{"compound": "Al2W", "space_group": "Cmcm", "method": "r2SCAN meta-GGA", "lowest q = 0 optical phonon frequency ν_opt (minus sign if imaginary) [cm⁻¹]": 129.1}
{"compound": "cubic CaSiO3 perovskite", "system": "uniaxial strain ∥ [001]: +2%, transverse dimensions constant", "method": "rigid-ion Morse (force field)", "E_strain [meV per atom]": 3.428, "σ_uniaxial (tensile > 0) [GPa]": 5.517}
{"compound": "BiCuRb2", "space_group": "Cmcm", "method": "SG4", "enthalpy of formation [eV per atom]": -0.1}
{"compound": "Zn7HgS6Te2", "space_group": "P3m1", "system": "(0001) in-plane biaxial strain of +3%", "method": "HSE06 hybrid DFT", "calculated band gap Eg [eV]": 1.1}